Task: estimate the r2SCAN result for the Cl_{i} defect in NbC (space group Fm-3m) (another low site, Cl takes a site of C and pushes that atom out, Cl next to 6 Nb and 13 C, host C displaced off the lattice sites, 0.10 Å from the nearest ideal C site).
Answer: closest Cl-Nb contact 2.52 Å and closest Cl-C contact 2.94 Å